Simulation summary

A surface Ga atom (bonded to 3 O, and to N of the adsorbate; 1.2 Å below the adsorbate-free surface's top heavy atom) beside the adsorbed product of the step O-Zr(NEtMe)3* + H2O → O-Zr(NEtMe)2(OH)* + HNEtMe (earlier: Zr(NEtMe)4 binds at O-H and loses NEtMe as HNEtMe) on amorphous InGaZnO$_{4}$ surface at a coverage of 6.9 OH per nm² (at a coverage of 0.86/nm²) was studied in r2SCAN on r2SCAN+rVV10 geometries (remark: one small patch, and a learned potential made the glass; the surface is metastable, as it has a lower form; the product may have lower forms), where its ground-state partial charge on Ga from Bader analysis equals 1.81 e and its final-state partial charge on Ga from Bader analysis, including the charge of the core hole equals 2.17 e.

Within r2SCAN, a substitutional N impurity at the O site paired with a substitutional N impurity at the O site in monoclinic Ga$_{2}$O$_{3}$ (+2 charge state, on the oxygen site with 3 gallium neighbors between 1.84 and 1.94 Å) is found to have a Ga Bader charge averaged over 2 atoms located 2.3 Å from the center of the defect of 1.84 e, a Ga Bader charge averaged over 2 atoms located 2.5 Å from the center of the defect of 1.95 e, an O Bader charge averaged over 4 atoms located 2.7 Å from the center of the defect of -1.29 e, a Ga Bader charge averaged over 2 atoms located 3.1 Å from the center of the defect of 1.91 e, an O Bader charge averaged over 2 atoms located 3.2 Å from the center of the defect of -1.28 e and a Ga Bader charge averaged over 2 atoms located 3.5 Å from the center of the defect of 1.95 e.

A substitutional Si impurity at the As site in cubic GaAs (charge state -1) was studied in r2SCAN, where its Ga Bader charge averaged over 4 atoms located 2.4 Å from the center of the defect equals 0.49 e and its As Bader charge averaged over 11 atoms located 4.0 Å from the center of the defect equals -0.67 e.

Within r2SCAN on r2SCAN+rVV10 geometries, a surface Ga atom (bonded to 3 N; 0.3 Å below the surface's top heavy atom; one of 6 alike) of clean GaN(10$\bar{1}$0) slab is found to have a ground-state partial charge on Ga from Bader analysis of 1.50 e and a final-state partial charge on Ga from Bader analysis, including the charge of the core hole of 1.75 e.

A Ga atom (in C4H10Ga; bonded to 2 C, and to 2 N of the surface) of the adsorbed product of the step N-H* + GaEt3 → N-GaEt2* + C2H6 on β-Si$_{3}$N$_{4}$(0001) slab terminated by 6.0 NH$_{2}$ and 6.0 NH per square nanometer of surface (at a coverage of 0.67/nm²) was studied in r2SCAN on r2SCAN+rVV10 geometries (remark: the product may have lower forms), where its ground-state partial charge on Ga from Bader analysis equals 1.42 e, its final-state partial charge on Ga from Bader analysis, including the charge of the core hole equals 1.68 e and its increase in the adsorbate's Bader electron population with the core hole (an overestimate of the charge transfer) equals 0.34.

Within r2SCAN, F on O's site next to Ga on Hf's site in HfZrO4 [Pc] (polar orthorhombic phase, Hf and Zr in alternate (001) planes, charge 0, on the O site with 2 Hf at 2.04 to 2.13 Å and 1 Zr at 2.17 Å, atom: Ga with 6 O at 1.91 to 2.44 Å and 1 F at 2.42 Å, part of the defect) is found to have a ground-state q$_{Bader}$(Ga) of 1.98 e.

one Ga atom on free-standing monolayer h-BN with a four-atom hole (one B and its three neighbours) (where it lands) was studied in r2SCAN+rVV10, where its atoms-in-molecules (AIM) charge on Ga equals 0.41 e, its Ga magnetic moment (Hirshfeld) equals 0.25 Bohr magnetons, its total spin moment M$_{tot}$ equals 1 Bohr magnetons, its nearest-neighbor Ga–B distance equals 2.49 Å and its nearest-neighbor Ga–N distance equals 2.55 Å.

Ta-site Ga in amorphous TaN (averaged over sites) was studied in r2SCAN (remark: a learned potential made the glass), where its atoms-in-molecules (AIM) charge on Ga equals 0.85 e, its volume enclosed by the zero-flux surfaces around Ga equals 11.8 Å3, its magnetic moment on Ga equals 0.0 Bohr magnetons and its d$_{NN}$ of Ga equals 1.98 Å.

A Ga atom (in CH3Ga; bonded to C, and to 3 Ir of the surface) of reacted GaMe3 (split into CH3Ga (on Ir) and 2 × CH3 (on Ir)) on bare Ir(111) (coverage 0.98 per nm²) was studied in r2SCAN on r2SCAN+rVV10 geometries (remark: other products may be lower), where its ground-state partial charge on Ga from Bader analysis equals 0.90 e, its final-state partial charge on Ga from Bader analysis, including the charge of the core hole equals 0.87 e and its increase in the adsorbate's Bader electron population with the core hole (an overestimate of the charge transfer) equals 1.00.

A substitutional Ga impurity at the Ni site in Ni1 Si1 [Pnma, orthorhombic] was studied in r2SCAN, where its partial charge on gallium from Bader analysis equals 0.23 e, its magnetic moment on the Ga atom equals 0.0 Bohr magnetons, its Ω$_{rel}$ equals 8.3 Å3, its shortest Ga-Si interatomic distance equals 2.42 Å and its shortest Ga-Ni interatomic distance equals 2.57 Å.

A Ga atom (bonded to Cl, and to 3 Cu of the surface) of intact adsorbed GaCl on bare Cu(111) (coverage 1.14 per nm²) was studied in r2SCAN on r2SCAN+rVV10 geometries, where its ground-state partial charge on Ga from Bader analysis equals 0.71 e, its final-state partial charge on Ga from Bader analysis, including the charge of the core hole equals 0.58 e and its increase in the adsorbate's Bader electron population with the core hole (an overestimate of the charge transfer) equals 1.09.

an interstitial Ga in p-OSG (SiCOH), CH3/Si = 2/3 (for q = +1, averaged over cells with only the lowest-energy site of each counted) was studied in r2SCAN (remark: the glass is a bond-switching model), where its atoms-in-molecules (AIM) charge on Ga equals 0.83 e and its total spin moment M$_{tot}$ equals 0 Bohr magnetons.

Within r2SCAN, Ga substituting for Rh at the (111) coherent twin boundary in Rh [Fm$\bar{3}$m, cubic] is found to have a gallium Bader net charge at the nearest site to the fault plane of 0.67 e, a nearest-neighbor distance of Ga on the site nearest the fault plane of 2.686 Å, a Bader charge of Ga far from the fault of 0.68 e, a nearest-neighbor distance of Ga far from the fault of 2.68 Å and a ΔV$_{rel}$ at a site remote from the fault plane of 0.2 Å3.

Within r2SCAN, cleavage along a (111) plane doped with Ga at Al sites in Al [Fm$\bar{3}$m, cubic] (gallium sheet concentration 3.63/nm², equivalent to 1 in every 4 primitive planar cells, neutral supercell, split at an interlayer distance of 2.30 Å and then relaxed, Ga on the exposed face) is found to have a partial charge on gallium from Bader analysis of -0.65 e, a shortest Ga-Al interatomic distance of 2.821 Å and a Ga height above the topmost host atom of 0.06 Å.

an added Ga atom in a-SiO$_{2}$ (q = +1 e, averaged over the simulation cells) was studied in r2SCAN (remark: a learned potential made the glass), where its Bader charge of Ga at the highest-energy point of the migration path equals 0.87 e, its total spin magnetic moment at the top of the migration barrier equals 0 Bohr magnetons, its distance from Ga to its nearest atom at the transition state of migration equals 2.32 Å and its deformation energy of the glass at the diffusion transition state equals 0.48 eV.

Within r2SCAN, interstitial Ga in zinc-blende GaP [F-43m] (charge +1, atom: Ga with 4 P at 2.30 to 2.46 Å and 1 Ga at 2.57 Å, bonded to the defect's own Ga) is found to have a ground-state q$_{Bader}$(Ga) of 0.76 e and a change in Ga Bader charge relative to the perfect crystal of -0.04 e.

Within r2SCAN, Ga on Al's site in TiAl3 [I4/mmm] (the lowest of the inequivalent sites) is found to have a partial charge on gallium from Bader analysis of -0.88 e, a magnetic moment on the Ga atom of 0.0 Bohr magnetons, an Ω$_{rel}$ of -0.2 Å3, a shortest Ga-Ti interatomic distance of 2.68 Å and a shortest Ga-Al interatomic distance of 2.88 Å.

Within r2SCAN, a substitutional Ga impurity at the Al site paired with a substitutional F impurity at the O site in alpha-Al$_{2}$O$_{3}$ [R$\bar{3}$c, rhombohedral] (charge -1, atom: Ga with 5 O at 2.02 to 2.49 Å and 1 F at 2.31 Å, part of the defect) is found to have a ground-state q$_{Bader}$(Ga) of 0.82 e.

one Ga atom on free-standing graphene with a divacancy whose 4 rim atoms are replaced by O (where it lands) was studied in r2SCAN+rVV10, where its atoms-in-molecules (AIM) charge on Ga equals 0.83 e and its nearest-neighbor Ga–O distance equals 2.39 Å.

Within r2SCAN, Ga on C's site at the coherent twin boundary on (111) in C [Fd-3m] (charge 0, with its carrier, as in a heavily doped crystal) is found to have a gallium Bader net charge at the nearest site to the fault plane of 1.33 e, a nearest-neighbor distance of Ga on the site nearest the fault plane of 1.779 Å, a Bader charge of Ga far from the fault of 1.34 e, a nearest-neighbor distance of Ga far from the fault of 1.778 Å and a ΔV$_{rel}$ at a site remote from the fault plane of 10.8 Å3.

an extra Ga atom in organosilicate glass (SiCOH) with CH2 as a quarter of its bridges (charge +3, mean over cells' lowest sites) was studied in r2SCAN (remark: the glass is a bond-switching model), where its atoms-in-molecules (AIM) charge on Ga equals 1.40 e and its total spin moment M$_{tot}$ equals 0 Bohr magnetons.